{"compound": "triclinic C₁₀H₂CuF₁₂O₄", "space_group": "#2", "system": "under 4 GPa", "method": "optB86b-vdW+U+SOC", "net magnetization [Bohr magnetons per atom]": 0.0}